Calculated properties

r²SCAN + spin-orbit coupling run on rhombohedral Bi (space group R-3m), electrons (remark: The undoped crystal's own electrons and holes change the coefficient by 10 μV/K or more up to 10¹⁹ per cm³ at 300 K, up to 10¹⁹ at 600 K and up to 10²⁰ at 900 K, and the second set's often at heavier doping and lower temperature too. Those values hang on the overlap, and on giving electrons and holes the same relaxation time. r2SCAN can close a real gap. HSE06 gives these bands no gap) finished: S (600 K, doping 1e+18 cm⁻³) = -36 uV/K, S (600 K, doping 1e+19 cm⁻³) = -56 uV/K, S (600 K, doping 1e+20 cm⁻³) = -86 uV/K, S (600 K, doping 1e+21 cm⁻³) = -93 uV/K
r²SCAN + spin-orbit coupling run on AlZr₃C₂ MAX phase (space group P6₃/mmc) (remark: The undoped crystal's own electrons and holes change the coefficient by 10 μV/K or more up to 10²¹ per cm³ at 300 K, up to 10²¹ at 600 K and up to 10²¹ at 900 K, and the second set's often at heavier doping and lower temperature too. Those values hang on the overlap, and on giving electrons and holes the same relaxation time. r2SCAN can close a real gap. HSE06 gives these bands no gap) finished: equilibrium electron-hole pair density of the undoped crystal at room temperature = 6.3e+21 cm^-3, equilibrium electron-hole pair density of the undoped crystal at 600 K = 6.3e+21 cm^-3, equilibrium electron-hole pair density of the undoped crystal at 900 K = 6.3e+21 cm^-3
r²SCAN run on Ga₆La₄O₁₅ (space group Ima2) finished: C44 = 66.5 GPa, C55 = 36.5 GPa, C66 = 38.1 GPa
r²SCAN run on Al₆Sr₄O₁₂Te sodalite finished: maximum thickness-shear electromechanical coupling coefficient k² = 1.5 %, maximum e31,f = 0.24 C m⁻², max. energy harvesting FoM = 0.8 GPa